Q: What does LAK on r²SCAN geometries give for an O atom (bonded to 4 In; 3.72 Å from the defect) at an O vacancy holding one H (charge -1; as H on metal; the missing O was bonded to 2 In and 2 Zn; nearest metals Zn at 1.8 Å, Zn at 1.9 Å, In at 2.1 Å, In at 2.5 Å and Zn at 3.6 Å) in amorphous In-Ga-Zn oxide (In:Ga:Zn = 4:2:3) (remark: such values missed their lab check; a learned potential made the glass; it may ionize in a larger cell; metals trap two of the electrons, and in HSE06 such forms are almost never as stable as charge +1)?
A: The oxygen-17 quadrupolar coupling C_Q is -1.44 MHz.